α-cristobalite SiO2(101) surface with 4.9 single silanol groups per nm², band of the Si-O stretch of OH bonded to Si (mixed with the bend of OH bonded to Si; motion of the slab's own bonds; the lower in wavenumber of 2 such; one mode per cell) at the reacting site after the step O-SiMe3* + BCl3 → O-BCl2* + SiMe3Cl (earlier: SiMe3(NMe2) binds at O-H and loses NMe2 as HNMe2), slab model with a cell area of 1.6 nm² by DFT-PBEsol (remark: the product may have lower forms) => mean bond distance of the stretching bonds 1.642 Å